Relaxed structures from a DFT study of a vacancy of Pt in free-standing monolayer 1T-PtS2

They can include metastable forms and reference structures, such as a clean host or a free molecule. Learned potentials proposed many of the starting structures, and made any amorphous part.

A slab (Pt24S50, charge +2), relaxed in rev-vdW-DF2:
74
Lattice="17.756 0 0 -8.878 15.3771 0 0 0 18" pbc="T T F"
S 15.708 1.182 7.26
S 0.121 4.163 7.614
S 5.334 13.19 7.616
S 12.449 0.979 7.657
S 10.68 4.085 7.742
S 14.254 4.106 7.656
S -1.773 7.203 7.712
S 1.793 7.217 7.733
S 5.359 7.158 7.745
S 3.525 10.216 7.734
S 1.754 13.311 7.713
S 8.857 0.993 7.778
S 7.118 4.067 7.774
S 3.617 4.155 7.763
S 8.915 7.179 7.775
S 12.446 7.211 7.778
S 7.089 10.168 7.765
S -3.611 10.318 7.8
S -0.041 10.275 7.76
S -1.863 13.345 7.8
S 5.175 1.019 7.883
S 10.583 10.386 7.884
S -5.472 13.41 7.974
S 1.421 1.01 8.205
S 8.714 13.641 8.206
Pt -1.676 2.99 8.723
Pt 5.451 15.334 8.724
Pt 12.494 3.038 8.905
Pt 0.017 6.17 8.936
Pt 3.544 12.277 8.938
Pt 7.06 0.017 9.044
Pt 8.91 3.051 9.007
Pt 1.852 3.207 8.998
Pt -3.515 6.123 8.954
Pt 7.131 6.134 9.002
Pt 10.691 6.135 9.008
Pt 3.575 6.192 8.998
Pt -1.813 9.242 8.99
Pt 1.747 9.243 8.995
Pt 5.303 9.185 8.999
Pt 12.393 9.254 9.044
Pt 7.027 12.17 9
Pt -0.032 12.326 8.99
Pt 1.818 15.36 8.954
Pt 5.334 3.1 9.06
Pt 8.861 9.207 9.061
Pt -3.616 12.339 9.094
Pt 3.427 0.043 9.275
Pt 10.555 12.387 9.277
S 0.165 1.736 9.794
S 7.457 14.367 9.795
S 14.35 1.967 10.025
S -1.705 4.992 10.114
S 3.703 14.358 10.115
S 10.741 2.032 10.198
S 8.919 5.102 10.237
S 12.489 5.059 10.198
S 1.79 5.21 10.233
S -3.568 8.167 10.22
S -0.037 8.198 10.223
S 5.261 11.222 10.235
S 1.759 11.31 10.223
S 0.021 14.384 10.219
S 7.124 2.066 10.285
S 5.354 5.161 10.263
S 3.52 8.219 10.252
S 7.085 8.16 10.264
S 10.651 8.174 10.285
S -5.376 11.27 10.342
S -1.802 11.292 10.255
S -3.571 14.398 10.342
S 3.544 2.187 10.382
S 8.756 11.213 10.384
S -6.829 14.195 10.74
